nickel palladium silicide NiPdSi₂ (Pmn2₁), (100) facet, 5.1-Å-thick slab
functional: DFT-PBEsol
mean distance to the nearest neighbour: 2.278 Å
distance between the film's outermost nuclei: 3.413 Å
shortest distance between two atoms: 2.225 Å

CoNiB2 (Amm2), (010) surface, 8.8 Å film
functional: DFT (LDA)
work function: 5.12 eV

(100) MnP-type nickel monosilicide surface (Pnma), 10.3-Å-thick slab
functional: DFT (r2SCAN)
remark: doubtful: it includes the strain energy of another functional's geometry
surface energy: 2.31 J/m²

Al₈C₃Ge₃ (Cm)
functional: SCAN
density of states within about 0.4 eV of the Fermi level: 0.155 states/eV per atom

Ni-Au-Sn compound Ni₃Au₃Sn₂ (R3̄m)
functional: DFT-PBEsol
density of states within about 0.4 eV of the Fermi level: 0.484 states/eV per atom

magnesium scandium platinum silicide MgScPtSi (P6₃mc)
functional: MACE-MPA-0 (machine-learned potential)
shear modulus (Hill average): 52.59 GPa
Young's modulus (Hill average): 138.1 GPa
elastic constant C11: 214.5 GPa
elastic constant C12: 128.0 GPa
elastic constant C13: 61.96 GPa
elastic constant C33: 192.9 GPa

Ni-Zn-Sn compound NiZnSn₂ (P3̄m1), (112̄0) facet, 6.2-Å-thick slab
functional: DFT-PBEsol
work function: 4.51 eV

(110) silicon(IV) oxide surface (I4̄), 18.8-Å-thick slab
functional: DFT-PBE
surface energy: 1.58 J/m²
experiment: SiO2 (phase not stated): mean surface energy 0.307 J/m² (silica)

tetragonal LiH₂N, N-site C, with 25% carbon
functional: HSE06@PBE
theoretical widest gap near the Fermi level: 2.864 eV
theoretical gap between filled and empty levels: 2.864 eV
net spin moment of the cell: 1 μB
largest spin moment on one atom: 0.255 μB

tantalum titanium zinc silicide TaTiZnSi (Fmmm)
functional: AM05
remark: doubtful: the cell and its end members may not have kept one structure
energy of mixing from Ti2ZnSi and Ta2ZnSi in the Pmmm structure: -20.03 meV/atom

Zr3TaC4 (Pm-3m)
functional: DFT (LDA)
density of states within about 0.4 eV of the Fermi level: 0.222 states/eV per atom

TiZrS₂Se₂ (Pm), atomically thin sheet, 1-layer
functional: DFT-PBE
work function: 5.41 eV